When v_{Ge} in zinc blende SiGe (an ordered alloy, charge -3, spin 1/2, about C2v symmetry, nucleus: Ge with 4 Si at 2.40 to 2.47 Å, 2.47 Å from the atom with the most spin, mean of 4 alike) is calculated with r2SCAN on HSE06 geometries (remark: a lower, rearranged state exists; the state is in doubt; the isotropic part lacks core polarization), the ⁷³Ge Fermi contact hyperfine interaction is -2.67 MHz and the ⁷³Ge axial hyperfine parameter b (defined by A∥ = a + 2b) is -0.31 MHz.